PBE0@PBE gives tetragonal Rb2HgF4 (rubidium mercury fluoride) (I4/mmm, no. 139) a calculated energy gap of 4.5 eV.

PBEsol+D3(BJ) gives hexagonal CuSe (copper selenide) (P63/mmc, no. 194) (starting prototype: NiAs) an average DOS within approximately ±0.2 eV of the Fermi level of 0.593 states/eV per atom and an avg. Fermi velocity vF of 5.735 10⁵ m/s.

r²SCAN predicts that tetragonal Ca2TiZrO6 (calcium titanium zirconium oxide) (P4/mmm, no. 123) has a lowest optical-branch frequency at the BZ center (negative for an imaginary mode) of -243.1 cm^-1.

r²SCAN predicts that Nb3WO8 (Cmmm) has an E_form of -2.6 eV per atom.

GGA-PBE predicts that InGa3O6 (R32) (remark: doubtful: it includes the strain energy of another functional's geometry) has an E_form of -1.7 eV per atom.

MACE-MPA-0 (machine-learned potential) gives rhombohedral Sc2GaAlO6 (scandium gallium aluminum oxide) (R3, no. 146) ((0001) in-plane biaxial strain of -1.5%) a strain energy Es of 6.070 meV atom⁻¹ and an average in-plane normal stress (+ tensile, − compressive) of -6.147 GPa.

r²SCAN gives YAlSc8Ga2N12 (C2/m) an E_form of -1.7 eV per atom.

SCAN predicts that monoclinic HfZrTi2Se8 (hafnium zirconium titanium selenide) (P2/m, no. 10) (remark: doubtful: the gap is so narrow that the bands may be crossed or inverted) has a calculated energy gap of 0.1 eV.

SevenNet-0 (machine-learned potential) gives monoclinic LiScN2O7 (C2, no. 5) a lowest optical-branch frequency at the BZ center (negative for an imaginary mode) of -442.4 cm^-1.

GGA-PBE predicts that YCr3Fe9 (Imm2) has a magnetic moment of 1.0 Bohr magnetons per atom.

GGA-PBEsol predicts that rhombohedral ErTlSe2 (erbium thallium selenide) (R-3m, no. 166) has a mean atomic volume of 27 Å³ per atom.

GGA-PBEsol gives cubic Cu4Cd4AsP3 (P-43m, no. 215) an average DOS within approximately ±0.4 eV of the Fermi level of 0.106 states/eV per atom.

GGA-PBE predicts that trigonal Co2NiSi6 (cobalt nickel silicide) (P-3m1, no. 164) has a mean atomic volume of 13 Å³ per atom.

HSE gives InBPBi (Pmm2) a calculated energy gap of 0.0 eV.

r²SCAN gives tetragonal SrZn2PAs (P4mm, no. 99) a mass per unit volume of 4.484 g/cm³, an average distance from each atom to its closest neighbor of 2.568 Å, a cell parameter a of 4.148 Å, a cell parameter along the c axis of 6.979 Å and a mean distance between the zinc site and the 8 closest atoms of 2.734 Å.

MACE-MPA-0+D3(BJ) (machine-learned potential) predicts that trigonal ordered SnS0.5Se1.5 (P-3m1, no. 164) (+3% (0001) biaxial strain, out-of-plane dimension fixed) has a strain energy Es of 17.05 meV atom⁻¹ and an average in-plane normal stress (+ tensile, − compressive) of 3.404 GPa.